| compound | space group | system | functional | remark | defect formation energy [eV] |
|---|---|---|---|---|---|
| RuPt₄NiGe₄ | Amm2 | neutral Ge vacancy (next to 6 Pt and 1 Ru), 30 atoms per supercell, pure elements as reference | r2SCAN | - | 2.46 |
| Sc₅PS₄ | Immm | neutral S vacancy (site 2 of 2), 30 atoms per supercell, pure elements as reference | PET-MAD-S 1.6 (machine-learned potential) | - | 4.33 |
| LaAu₃In₄ | P4/mmm | neutral native In interstitial, 32 atoms per supercell, pure elements as reference | HSE06 | doubtful: it includes the strain energy of another functional's geometry | 1.34 |
| Hf₃S₅Te | P31m | neutral S vacancy (site 1 of 2), 27 atoms per supercell, pure elements as reference | r2SCAN+D3(BJ) | - | 4.53 |
| Hf₃Cu₄Si₂ | P6̄2m | neutral Si vacancy, 27 atoms per supercell, pure elements as reference | SOGGA11 | doubtful: it includes the strain energy of another functional's geometry | 2.65 |
| Ca₄Ti₄O₁₁ | Pm | neutral Li in an interstitial position, 38 atoms per supercell, pure elements as reference | r2SCAN | doubtful: it includes the strain energy of another functional's geometry | 1.07 |
| Cd₂Zn₃S₃Se₂ | Cm | neutral S vacancy (next to 4 Zn), 30 atoms per supercell, pure elements as reference | PET-OMat-S (machine-learned potential) | - | 3.18 |
| Y₂Pt₃CuGa₄ | P4̄m2 | neutral Cu-on-Pt antisite (5-fold site), 30 atoms per supercell, pure elements as reference | r2SCAN | - | 1.48 |
| Sc₂Ta₃C₄ | C2/m | neutral Ta vacancy (5-fold site), 27 atoms per supercell, pure elements as reference | AM05 | doubtful: it includes the strain energy of another functional's geometry | 5.96 |
| La₅CSe₄ | I4 | neutral native La interstitial, 40 atoms per supercell, pure elements as reference | PBEsol | - | 2.76 |
| Nb₃Zn | Pm3̄n | neutral Nb vacancy, 32-atom simulation cell, Zn-rich chemical potentials | SOGGA | doubtful: it includes the strain energy of another functional's geometry | 2.40 |
| HfTiCr₄ | F4̄3m | neutral Cr-on-Hf antisite, 24 atoms per supercell, pure elements as reference | MACE-MPA-0 (machine-learned potential) | - | 1.18 |
| NaMgCuF₆ | P312 | neutral H in an interstitial position, 27 atoms per supercell, pure elements as reference | HSE06 | doubtful: it includes the strain energy of another functional's geometry | -1.46 |
| Rh4Sn3Sb | Pm | neutral B interstitial, 32-atom cell, from the pure elements | PBEsol | - | 0.60 |
| K₂H₂VOF₅ | C2/c | neutral vanadium vacancy, 44 atoms per supercell, pure elements as reference | r2SCAN | doubtful: two programs disagree under PBEsol | 6.54 |
| LaZrNi₈B₂ | P6/mmm | neutral La-on-Ni antisite (6-fold site), 36 atoms per supercell, pure elements as reference | r2SCAN+rVV10 | - | 1.41 |
| Mg₃Zn₃S₂Te₄ | Cm | neutral Te-on-Zn antisite (site 2 of 3), 36 atoms per supercell, pure elements as reference | LDA | doubtful: it includes the strain energy of another functional's geometry | 2.54 |
| Hf2RuZn | P4/mmm | neutral Ru vacancy, 32-atom cell, from the pure elements | PBEsol | - | 2.14 |
| Sr2PdCuAs2 | P-6m2 | neutral Pd-on-Cu antisite, 24-atom cell, from the pure elements | PET-MAD-S 1.6 (machine-learned potential) | - | -0.33 |
| K₂SnZrSe₄ | P2/m | neutral Se vacancy (next to 3 K, 1 Sn and 2 Zr), 32 atoms per supercell, pure elements as reference | PBEsol | - | 3.29 |
| Pd₅ZnP | P4/mmm | neutral native Pd interstitial, 28 atoms per supercell, pure elements as reference | PBEsol | - | 2.06 |
| Cd₅Hg₂ZnS₈ | Cm | neutral Zn-on-Hg antisite (site 2 of 2), 48 atoms per supercell, pure elements as reference | LDA | doubtful: it includes the strain energy of another functional's geometry | -0.58 |
| LaPt₃Cu₂ | P6/mmm | neutral La-on-Cu antisite, 36 atoms per supercell, pure elements as reference | r2SCAN | doubtful | 0.80 |
| In7GaP6As2 | Pm | neutral In-on-P antisite (site 4 of 6), 32-atom cell, from the pure elements | optB86b-vdW | doubtful: it includes the strain energy of another functional's geometry | 2.08 |
| MgNiSi | P4/nmm | neutral Si-on-Mg antisite, 48-atom cell, from the pure elements | PBEsol | doubtful | 0.83 |
| NaBa₃Ta₂O₉ | P3̄m1 | neutral Na-on-Ba antisite (site 1 of 2), 30 atoms per supercell, pure elements as reference | SCAN | doubtful: it includes the strain energy of another functional's geometry | 5.64 |
| scandium thiophosphate (ScPS₄) | - | neutral S vacancy (site 4 of 4) in a sheet, 36 atoms per supercell, pure elements as reference | LDA | doubtful: it includes the strain energy of another functional's geometry | 1.68 |
| In₆NPSb₄ | Pmm2 | neutral In vacancy (next to 1 N), 24 atoms per supercell, pure elements as reference | PET-OMAD-S (machine-learned potential) | - | 2.42 |
| Cd4HgS2Se3 | P1 | neutral Se-on-S antisite (next to 4 Cd), 30-atom cell, from the pure elements | r2SCAN+D4+SOC | doubtful: it includes the strain energy of another functional's geometry | 0.18 |
| HfZr4C5 | C2/m | neutral Zr vacancy (site 2 of 2), 30-atom cell, from the pure elements | PBEsol | - | 9.77 |
| Pb6S2Se3Te | P-1 | neutral Pb vacancy (next to 2 S, 3 Se and 1 Te), 36-atom cell, from the pure elements | LDA | doubtful: it includes the strain energy of another functional's geometry | 2.37 |
| Ir₂B₃ | P6₃/mmc | neutral O in an interstitial position, 70-atom simulation cell, Ir-rich chemical potentials | PBEsol | doubtful: the cells may differ in a second way, such as a distortion that only some of them made, so their differences needn't come from the stated change | 0.61 |